Compound & Symmetry & Case & Method & Remark & Result \\
\hline
CuPt-ordered Ga$_{2}$PAs & - & - & PBEsol & - & orientationally averaged effective hole mass (harmonic average) 0.138 mₑ \\
Bi$_{2}$SeTe$_{2}$ & - & free-standing 2D crystal & LDA & doubtful & ionization energy 5.89 eV \\
In$_{2}$IBr & C2/m & superlattice with a 2 + 2 repeat & PBEsol & - & D$_{calc}$ 5.570 g/cm^3; mean nearest-neighbour distance 3.105 Å; unit-cell parameter a 12.31 Å; unit cell dimension b 4.608 Å; lattice parameter c 9.178 Å; conventional unit cell angle β 90.06 degrees \\
SbAsS$_{2}$I$_{2}$ & Pmc2$_{1}$ & superlattice with a 2 + 2 repeat & r²SCAN+D3(BJ) & - & enthalpy of formation -0.42 eV atom⁻¹ \\
InTe & - & free-standing 2D crystal, 2L, θ = 180°, Te-over-hollow registry & PBE+D3(BJ) & - & computed bandgap 0.94 eV \\
Ni$_{2}$PtCoFe$_{2}$Pd$_{2}$ & Pmmm & superlattice with a 1 + 1 repeat & PBE & - & DOS near E$_{F}$ (about ±0.4 eV) 0.888 states/eV per atom; spin polarization P close to the Fermi level -56.56 %; maximum atom-resolved spin moment 3.104 μB \\
HfNbCN & R3m & - & r2SCAN & doubtful: it includes the strain energy of another functional's geometry & enthalpy of formation -1.32 eV atom⁻¹ \\
Cd$_{2}$AsI & - & free-standing 2D crystal, 2L, θ = 0°, I-over-hollow registry & rSCAN & doubtful & E$_{vac}$ − E$_{CBM}$ 4.11 eV \\
GeSSe & P3m1 & - & r²SCAN+D3(BJ) & - & elastic stiffness constant C$_{44}$ 9.60 GPa; maximum phonon frequency at Γ (simulation cell) 364.8 cm⁻¹; ν$_{H}$ 0.241 \\
InS & - & sheet, two layers, parallel, S over S & r²SCAN+rVV10 & - & ionization energy 6.48 eV \\
Ti$_{3}$Ta$_{3}$BSi$_{2}$ & P$\bar{6}$2m & superlattice with a 1 + 1 repeat & PET-OMAD-S (machine-learned potential) & - & volume 14.8 A^3/atom \\
Al$_{2}$SbAs & P$\bar{4}$m2 & superlattice with a 2 + 2 repeat & PET-OMAD-S (machine-learned potential) & - & isotropic shear modulus μ (Hill approximation) 30.31 GPa; aggregate Young's modulus Y (VRH) 77.37 GPa \\